compound & space group & case & experiment & method & remark & effective mass of electrons [m_e] \\
\hline
NaMgVO4 & Cmcm, #63 & - & - & PBEsol & doubtful & 5.24 \\
ordered Ga0.25Al0.75N & P3m1, #156 & -1.5% biaxial strain in the (0001) plane & - & mBJ & - & 0.33 \\
ordered Cd0.5Zn0.5S & P3m1, #156 & -1.2% biaxial strain in the (10-10) plane & - & PBE & - & 0.15 \\
Mg2HgZn3Te6 & P3m1 & - & - & PBEsol & - & 0.07 \\
PbAl2ZrO6 & R32, #155 & - & - & PBEsol & - & 1.29 \\
YAl3O6 & R3, #146 & - & - & PBEsol & - & 0.43 \\
ordered MoS1.5Te0.5 & - & nanosheet & - & PBE & - & 0.59 \\
CaZnO2 & Cmmm, #65 & - & - & r2SCAN & - & 0.35 \\
Li4TeSeO8 & Amm2, #38 & +3% biaxial strain in the (001) plane, other dimensions held & - & SCAN & - & 0.73 \\
Rb2SBr3I3 & R3m, #160 & +4.5% shear strain between [0001] and [1-100] & - & PBEsol & doubtful & 0.25 \\
Zn6HgTe7 & R3m & - & - & r2SCAN+D3(BJ) & - & 0.08 \\
ordered Mg0.5Zn0.5O & Cm, #8 & -2% biaxial strain in the (001) plane & - & PBEsol & - & 0.26 \\
MoO3 & - & nanosheet, +1.5% biaxial strain in its plane & - & PBE & - & 0.80 \\
ordered Ga0.5Al0.5BAs2 & Pmm2, #25 & - & - & PBE+rVV10L & doubtful & 0.32 \\
ZrSi2O6 & C222, #21 & - & - & r2SCAN & - & 0.60 \\
Cs2TiCl6 & Fm-3m & at 4.5 GPa & - & PBE & - & 2.24 \\
Pb2HfSnO6 & I4mm, #107 & - & - & PBE & - & 0.32 \\
YScGaN3 & P3m1, #156 & -1% uniaxial strain along [11-20] & - & revPBE & doubtful & 0.34 \\
KGeI3 & Pm-3m, #221 & - & - & PBEsol & doubtful: the gap is so narrow that the bands may be inverted & 0.06 \\
In3ScO6 & R32, #155 & - & - & SCAN & - & 0.29 \\
ordered Zr0.75Ti0.25Se2 & Pmm2, #25 & - & - & PBE+U & - & 0.15 \\
AgTlTe & Pnma & - & - & r2SCAN+SOC & - & 0.26 \\
ordered BaHf0.25Zr0.25Ti0.5O3 & Amm2, #38 & +1% biaxial strain in the (100) plane & - & PBE & - & 0.80 \\
MgZn2O3 & Cmc21 & - & - & PBEsol & doubtful: the differences between the cells may be largely numerical noise or rounding & 0.23 \\
Ga2Al5BN8 & P3m1 & - & - & PBE & - & 0.31 \\
ordered Ga0.5Al0.5P & Pmc21, #26 & +2.4% uniaxial strain along [001], other dimensions held & - & PBE & - & 0.28 \\
ZnO & P63mc, #186 & - & ZnO (wurtzite, P63mc): electron mass 0.24 m_e & PBE & - & 0.12 \\
β-Li3PO4 & Pmn21 & +2.4% uniaxial strain along [001] & - & PBE & - & 0.61 \\
MgCd2ZnS4 & P3m1 & - & - & PBEsol & - & 0.17 \\
AlTiTaO6 & P42nm, #102 & - & - & PBE & - & 1.37 \\
Ge2ZrSnO6 & I4mm, #107 & - & - & PW91 & - & 0.58 \\
BaSnHf2O6 & Pmm2, #25 & -0.8% biaxial strain in the (001) plane & - & GLLB-SC & - & 0.89 \\